Within HSE06, BSe (C2/m, no. 12) is found to have a calculated least direct gap of 3.58 eV, a calculated band gap with spin-orbit coupling of 3.34 eV, a density of 3.85 g/cm³ and an energy above competing phases of -49 meV/atom.

HfTaN3 (R-3, no. 148) was studied in r²SCAN, where its calculated least direct gap equals 2.20 eV.